Computed values

r2SCAN gives Co4PdAl5 (P4/mmm, tetragonal) an a-axis length of 2.811 Å, a lattice parameter c of 15.01 Å, a theoretical density of 6.678 g cm⁻³, an average nearest-neighbor distance of 2.471 Å and a minimum atomic pair distance r_min of 2.441 Å.